crystal & space group & case & functional & remark & result \\
\hline
double perovskite MoMgBa$_{2}$O$_{6}$ & - & hole carriers & HSE06 + spin-orbit coupling & - & Seebeck coefficient at 600 K and a carrier concentration of 1e+18 cm⁻³ 824 μV/K; Seebeck coefficient at 600 K and a carrier concentration of 1e+19 cm⁻³ 625 μV/K; Seebeck coefficient at 600 K and a carrier concentration of 1e+20 cm⁻³ 427 μV/K; Seebeck coefficient at 600 K and a carrier concentration of 1e+21 cm⁻³ 231 μV/K \\
SnHgCu$_{2}$Te$_{3}$Se & Cm & hole carriers & HSE06 + spin-orbit coupling & - & Seebeck coefficient at 600 K and a carrier concentration of 1e+18 cm⁻³ -68 μV/K; Seebeck coefficient at 600 K and a carrier concentration of 1e+19 cm⁻³ 216 μV/K; Seebeck coefficient at 600 K and a carrier concentration of 1e+20 cm⁻³ 164 μV/K; Seebeck coefficient at 600 K and a carrier concentration of 1e+21 cm⁻³ 65 μV/K \\
BiBa$_{5}$SbO$_{2}$ & P4/mmm & hole carriers & HSE06 + spin-orbit coupling & - & Seebeck coefficient at 600 K and a carrier concentration of 1e+18 cm⁻³ 445 μV/K; Seebeck coefficient at 600 K and a carrier concentration of 1e+19 cm⁻³ 269 μV/K; Seebeck coefficient at 600 K and a carrier concentration of 1e+20 cm⁻³ 128 μV/K; Seebeck coefficient at 600 K and a carrier concentration of 1e+21 cm⁻³ 49 μV/K \\
BiYO$_{4}$ & I4$_{1}$/a & conduction-band electrons & r2SCAN + spin-orbit coupling & - & Seebeck coefficient at 600 K and a carrier concentration of 1e+18 cm⁻³ -467 μV/K; Seebeck coefficient at 600 K and a carrier concentration of 1e+19 cm⁻³ -273 μV/K; Seebeck coefficient at 600 K and a carrier concentration of 1e+20 cm⁻³ -109 μV/K \\
TiScCuS$_{4}$ & Imma & conduction-band electrons & HSE06 + spin-orbit coupling & - & Seebeck coefficient at 600 K and a carrier concentration of 1e+18 cm⁻³ -105 μV/K; Seebeck coefficient at 600 K and a carrier concentration of 1e+19 cm⁻³ -272 μV/K; Seebeck coefficient at 600 K and a carrier concentration of 1e+20 cm⁻³ -144 μV/K; Seebeck coefficient at 600 K and a carrier concentration of 1e+21 cm⁻³ -75 μV/K \\
Ba2CaB6O12 & R-3 & electrons & r2SCAN + spin-orbit coupling & - & Seebeck coefficient at 600 K and a carrier concentration of 1e+18 cm⁻³ -513 μV/K; Seebeck coefficient at 600 K and a carrier concentration of 1e+19 cm⁻³ -317 μV/K; Seebeck coefficient at 600 K and a carrier concentration of 1e+20 cm⁻³ -139 μV/K \\
FeSi2 & Cmce & electrons & r2SCAN + spin-orbit coupling & The undoped crystal's own electrons and holes change the coefficient by 10 μV/K or more up to 10¹⁸ per cm³ at 600 K and up to 10¹⁹ at 900 K, and the second set's often at heavier doping and lower temperature too. Those values, of which some even have their sign reversed, hang on the gap, and on giving electrons and holes the same relaxation time. HSE06 gives these bands a gap of 1.60 eV & Seebeck coefficient at 600 K and a carrier concentration of 1e+18 cm⁻³ -808 μV/K; Seebeck coefficient at 600 K and a carrier concentration of 1e+19 cm⁻³ -620 μV/K; Seebeck coefficient at 600 K and a carrier concentration of 1e+20 cm⁻³ -422 μV/K; Seebeck coefficient at 600 K and a carrier concentration of 1e+21 cm⁻³ -225 μV/K \\
silicon pyrophosphate (SiP$_{2}$O$_{7}$) & P6$_{3}$/m & hole carriers & r2SCAN + spin-orbit coupling & - & Seebeck coefficient at 600 K and a carrier concentration of 1e+18 cm⁻³ 801 μV/K; Seebeck coefficient at 600 K and a carrier concentration of 1e+19 cm⁻³ 603 μV/K; Seebeck coefficient at 600 K and a carrier concentration of 1e+20 cm⁻³ 405 μV/K; Seebeck coefficient at 600 K and a carrier concentration of 1e+21 cm⁻³ 210 μV/K \\